Computed values

Calculations on CsKMnCl4Br2 (I-4m2) with HSE yield a calculated VBM–CBM gap of 1.46 eV.

With r²SCAN, we obtain for Cd3Hg3TeS3Se2 (Cm, #8) an average volume per atom of 28.3 A^3/atom.

Calculations on V6NO (R-3, #148) (on the lattice of Ti6NO) with r²SCAN yield a density of electronic states g(E) within roughly 0.2 eV on either side of the Fermi level of 1.116 states/eV per atom.

With GGA-PBEsol, we obtain for BaSrAu2S2H2 (P4mm, #99) an average volume per atom of 18.8 A^3/atom.